r2SCAN meta-GGA run on cubic Zn₄B₆O₁₂Se (space group I-43m) finished: rms displacement along one axis at 0 K (Zn) = 0.040 Å, rms displacement along one axis at 0 K (B) = 0.048 Å, rms displacement along one axis at 0 K (O) = 0.050 Å, rms displacement along one axis at 0 K (Se) = 0.039 Å
r2SCAN+U run on orthorhombic V₂SiO₅ (space group Fddd) finished: rms displacement along one axis at 0 K (V) = 0.038 Å, rms displacement along one axis at 0 K (Si) = 0.039 Å, rms displacement along one axis at 0 K (O) = 0.056 Å
r2SCAN meta-GGA run on rhombohedral Sc₄SeS₂ (space group R-3m) finished: rms displacement along one axis at 0 K (Sc) = 0.048 Å, rms displacement along one axis at 0 K (Se) = 0.039 Å, rms displacement along one axis at 0 K (S) = 0.048 Å
r2SCAN meta-GGA run on α-lithium oxide finished: rms displacement along one axis at 0 K (Li) = 0.077 Å, rms displacement along one axis at 0 K (O) = 0.055 Å